Calculated properties

We ran ωB97M-V/C-PCM//B3LYP-D4 on the aqueous cleavage of the Si-N bond of Si(SiH3)(NH2)2-NHSiH3 (a cluster model of silicon-rich nitride) by HF with H3O⁺ (3 further explicit waters, etchant at 1 mol/L, its parts already together, associative path) (remark: this method missed its lab check; in ωB97M-V/SMD it lies below a neighboring minimum, so is no barrier from that side) and found that its G(TS2, 2 H transfers) − G(separated reactants) at 25 °C is -33.6 kJ/mol.

When the reaction Zn(C2H5)2(g) → ZnC2H5* + C2H5* (dissociative adsorption; ZnC2H5 goes to the In rest atom and C2H5 to the In adatom) at an adatom and the nearest rest atom (bare In and bare In) on clean InN(0001)-2×2 with In adatoms (1.30 nm² cell) is calculated with rev-vdW-DF2//r2SCAN+rVV10 (remark: not checked against measurements; its electronic state is in doubt), the energy of the product relative to the separated reactants is -1.35 eV.

We ran RPBE//rev-vdW-DF2 on the step in which adsorbed OC(O)CHC(O)O and adsorbed O react to give adsorbed OC(O)CC(O)O and adsorbed OH on Pt(111) (remark: not checked against measurements) and found that its reaction energy with each species adsorbed separately is -0.14 eV.

We ran PW6B95-D3(BJ)//ωB97X-D3(BJ) on the gas-phase ligand-exchange reaction ScH2Br + BH3 → ScH3 + BH2Br (remark: not checked against measurements) and found that its ΔH_rxn at 298 K is 142.8 kJ/mol.

We ran r2SCAN+rVV10 on GaCl3 on 1 ML H-capped Si(111) (one H atop each top Si) (coverage 0.87 × 10¹⁴ cm⁻², molecular state) (remark: not checked against measurements; counts from the monomer, though the vapour can be largely dimers) and found that its ΔE_ads (negative means binding) is -0.56 eV.

We ran r2SCAN+rVV10 on the reaction La-O + HBr → La-Br + H-O of one molecule with one La-O bond in amorphous LaAlO3 network (for one 2.79 Å bond chosen for a low-energy transition state, attacked La bonded to 6 O, leaving O bonded to 4 La at 87°, 127° and 130° to that bond) (remark: this method missed its lab check on reaction energies; a learned potential made the glass; other bonds change too; the search is unsure in glasses with a metal; the molecule falls apart with no barrier; the attacked bond doesn't fully break) and found that its free energy change of the reaction at 25 °C with every gaseous species at 1 bar is -0.42 eV, its free energy change of the reaction at 400 °C with every gaseous species at 1 bar is 0.18 eV and its free energy change of the reaction at 900 °C with every gaseous species at 1 bar is 0.97 eV.

When the reaction O-H* + V(NMe2)4 → O-V(NMe2)3* + HNMe2 (first ligand exchange) on hydroxylated α-cristobalite SiO2(101) with 4.9 single silanols per nm² (1.63 nm² surface cell) is calculated with transition-state theory on ωB97M-V//r2SCAN+rVV10 (remark: r2SCAN+rVV10 missed its lab check on barriers; a lower path may exist), the log10 of the surface reaction rate constant in s⁻¹, starting from the adsorbed state, at 100 °C is 11.6, the log10 of the surface reaction rate constant in s⁻¹, starting from the adsorbed state, at 200 °C is 11.8, the log10 of the surface reaction rate constant in s⁻¹, starting from the adsorbed state, at 300 °C is 11.8 and the log10 of the surface reaction rate constant in s⁻¹, starting from the adsorbed state, at 400 °C is 11.9.

We ran rev-vdW-DF2 on atomic H adsorbed on Ir(211) precovered with 1.8 CH2CHCH2 per nm² (1.09 nm² cell) (remark: this method missed its lab check on clean surfaces) and found that its E_form (ref. H2(g)) is -0.75 eV and its weakening of adsorption relative to the clean surface (positive if weaker) is 0.02 eV.

When the oxidation of the Ge–Si bond in Ge(SiH3)2(OH)-SiH3 (a cluster model of SiGe) by aqueous H2O2 in the presence of HF (extra explicit H2O: 3, etchant: 1 M and preassociated, oxidation: multistep) is calculated with PBE0-D3(BJ)/SMD//B3LYP-D4 (remark: this method missed its lab check; ωB97M-V's barriers for Ge and SiGe are far above those from measured etch rates), the ΔG‡(25 °C, largest rise from reactants or any earlier minimum) is 78.2 kJ/mol and the log10 of the Eyring rate constant per bond (s⁻¹) at 25 °C and 1 M preassociated etchant is -0.9.

We ran r2SCAN+rVV10 on the reaction In-O + H2S → In-SH + H-O of one molecule with one In-O bond in amorphous InGaZnO4 network (lowest identified by screening such bonds) (remark: this method missed its lab check on reaction energies; a learned potential made the glass; the search is unsure in glasses with a metal; the attacked bond doesn't fully break) and found that its ΔrE relative to the infinitely separated molecule and glass, negative if exoergic is -0.43 eV.

We ran ωB97X-D3(BJ) on the gas-phase Sn(CH3)4 + BH3 ligand-exchange product complex before dissociation into SnH(CH3)3 and BH2CH3 (spin multiplicity 1) and found that its d(Sn–C) for the bond broken by the reaction is 3.55 Å, its Sn-C MBO (bond broken on reaction) is 0.00, its d(B–H) for the bond broken by the reaction is 1.32 Å, its B-H MBO (bond broken on reaction) is 0.54, its r_Sn–H (bond formed during the reaction) is 1.88 Å and its Sn–H Mayer BO (bond made in the reaction) is 0.40.

When fluorine hopping between interstitial positions in Hf (hafnium metal) in No. 194 (highest saddle point along the three-dimensional migration path, F with 3 Hf in its first coordination shell) is calculated with r2SCAN meta-GGA (remark: rough, from a coarse k-mesh), the V_rel is 12.1 Å3.

We ran r2SCAN meta-GGA on the La_Hf–Sn_Hf center in monoclinic hafnium(IV) oxide (charge state -1) and found that its avg. Bader charge (2 O sites, 3.1 Å from defect center) is -1.35 e, its avg. Bader charge (2 O sites, 3.2 Å from defect center) is -1.29 e, its Bader partial charge q on one oxygen atom lying 3.3 Å from the defect center is -1.32 e, its Bader partial charge q on one oxygen atom lying 3.5 Å from the defect center is -1.34 e, its Bader partial charge q on one oxygen atom lying 3.9 Å from the defect center is -1.34 e and its Bader partial charge q on one oxygen atom lying 4.0 Å from the defect center is -1.35 e.

We ran LC-ωPBE-D3(BJ)/SMD//B3LYP-D4 with no outer waters on the aqueous conversion of [In(C3H2O4)3]³⁻ (octahedral, singlet, ligand bound by 6 carboxyl O) to [In(C3H2O4)3(H2O)]³⁻ (octahedral, singlet, ligand bound by 5 carboxyl O) (balanced by liquid water; ligand, in any protonation state: malonate) (remark: not checked against measurements) and found that its Gibbs energy change under standard-state conditions at 25 °C is 32.1 kJ/mol.

When the surface reaction HCOOH* → HCOO* + H* over Ru(10-15) at a Me-amd coverage of 2.4 per nm² (1.69 nm² cell, Me-amd: N,N'-dimethylacetamidinate) is calculated with harmonic transition-state theory on RPBE//rev-vdW-DF2 (remark: any barrier to entering the layer is left out), the log10 of the reactive sticking coefficient at 300 °C, neglecting site blocking by the layer is -5.9.

When an O atom (bonded to 1 In and 2 Ga at 1.83 to 2.17 Å) in amorphous In-Ga-Zn-O (In:Ga:Zn = 1:3:2) (sample 6, generated by quenching, no defect introduced) is calculated with r2SCAN meta-GGA (remark: such values missed their lab check; a learned potential made the glass), the nuclear quadrupole coupling constant C_Q of ¹⁷O is 4.53 MHz and the EFG asymmetry parameter η is 0.58.